Computed values

formula  system  method  remark  Bader charge on Ar for defect charge state q = +2 [e]
zircon (ZrSiO₄)  Ar interstitial (Arᵢ)  r2SCAN  the guest may have taken a host atom's site  0.00